glassy phosphosilicate network of composition Si32P4O74 with 0.125 P atoms per Si, one Kr atom, at one cell's bottleneck, in a ring of 11 Si, 1 P and 12 O atoms, centred 2.07 Å from the nearest atom of the undisturbed glass, closest contact Kr to O 2.65 Å, at the transition state by r2SCAN+rVV10 (remark: the glass is a bond-switching model) → ω_harm of the guest (highest mode, fixed host) 170 cm-1, 2nd highest guest harmonic frequency in the frozen-host approximation 90 cm-1
amorphous In-Ga-Zn-O (In:Ga:Zn = 2:1:2), O atom (bonded to 3 In and 1 Zn; 3.52 Å from the defect) at an O vacancy (charge 0; the missing O was bonded to 1 In, 1 Ga and 1 Zn; nearest metals Zn at 1.7 Å, In at 1.8 Å, Ga at 2.4 Å, Zn at 2.9 Å and In at 3.2 Å) by DFT (r2SCAN) (remark: not checked against measurements; a learned potential made the glass; with the core hole its sign may differ) → O 1s BE shift (initial state only) vs. mean O BE of the defect-free film -0.35 eV, initial-state chemical shift of the O 1s XPS binding energy from the same atom's defect-free value -0.06 eV
gas-phase reaction Hf(NMe2)3(OSiMe3) → Hf(NMe2)3 + OSiMe3 by r2SCAN-D4//PBE0-D3(BJ) (remark: not checked against measurements) → bond strength as the dissociation enthalpy at T = 298 K 561.5 kJ mol⁻¹
cleavage of chlorine from surface-bound SiBr2Cl2, with SiBr2Cl and Cl both staying adsorbed, on C54-TiSi2(111) terminated by silicon by harmonic transition-state theory on RPBE//rev-vdW-DF2 (remark: the reactant is unbound in this method, so this means little) → log10 of the forward rate constant in s⁻¹ at 200 °C 3.9, log10 of the forward rate constant in s⁻¹ at 300 °C 5.4, log10 of the forward rate constant in s⁻¹ at 400 °C 6.5
reaction cyclo[CCHCHCHCH]* → cyclo[CCCHCHCH]* + H* on Al/Sc-terminated Al3Sc(111) precovered with 13.8 Al per nm², 1.16 nm² cell by r2SCAN+rVV10//rev-vdW-DF2 (remark: the same calculation in rev-vdW-DF2 missed its lab check on clean surfaces' barriers; the surface itself rearranges; an adsorbed state may be short-lived) → ETS − E(separately adsorbed products) 0.84 eV
S at the Σ3 (112)[1-10] symmetric tilt grain boundary in fcc Rh, one solute atom per 0.71 nm² by DFT (r2SCAN) (remark: not checked against measurements) → free-surface segregation energy, ΔE_seg^FS, relative to substitutional solute in bulk Rh, for the lowest-energy site on either fracture surface (negative = segregation favored) -3.72 eV
Br_Ru in RuSi(110) (CsCl type, Ru/Si termination, depth 4.2 Å) by RPBE on rescaled rev-vdW-DF2 geometries (remark: the same calculation in rev-vdW-DF2 missed its lab check on pure metals) → substitution energy of Br for Ru (Br referenced to gas-phase HBr minus ½ H2, Ru to solid Ru) 7.23 eV
slab model of the orthorhombic Pbcn HfO2 (001) surface (free-standing, 4 cation layers), indexed on a 4.9 × 5.7 × 5.2 Å cell, bare by PBEsol on r2SCAN+rVV10 geometries (remark: not checked against measurements) → γ_surf (mean of both faces) 1.65 J/m2, energy difference E − Em (m: bulk monoclinic P21/c phase) 854.9 meV per cation, parent-crystal ΔE vs. bulk monoclinic (P21/c) 133.1 meV per cation, abs(E_vac(top face) − E_vac(bottom face)) 0.00 eV
low-cristobalite SiO2(101) with 4.9 F per nm², ligand transfer F* + Si(CH3)3(NMe2) → NMe2* + SiF(CH3)3, which hands NMe2 to a top Si atom (originally bonded to 3 O and 1 F), 1.63 nm² cell by r2SCAN+rVV10 (remark: not checked against measurements) → ΔE_ads before reaction (negative if bound) -0.58 eV, E_rxn, isolated reactants to isolated products -0.42 eV, ΔE_rxn (separated reactants → adsorbed products, before desorption) -0.85 eV, product desorption energy 0.43 eV
Ni3Al intermetallic (Pm-3m, #221), neutral Ni vacancy, removed Ni referred to the pure element by PBEsol on rescaled r2SCAN geometries (remark: not checked against measurements; run without spin, though r2SCAN would give the crystal moments) → E_f 1.75 eV
baddeleyite (O2Zr), Ti–O defect pair (Ti_Zr–O_i), charge +2, C1 symmetry by DFT (r2SCAN) → interatomic distance d_O–O from the defect O, averaged over 2 adjacent O atoms 1.465 Å, net spin magnetic moment 0 μB
the gas-phase reaction Ta(iPr)Cl4 → TaCl4 + iPr by a collision-limit estimate on CCSD(T)//PBE0-D3(BJ) (remark: not checked against measurements) → upper bound on log10(k∞/s⁻¹) at 200 °C -3.0, upper bound on log10(k∞/s⁻¹) at 300 °C 0.9, upper bound on log10(k∞/s⁻¹) at 400 °C 3.7